{"formula": "LaZn5 on SiGe(001)", "xc": "r2SCAN meta-GGA", "interfacial energy per unit area (γ_int) [J m⁻²]": 0.50}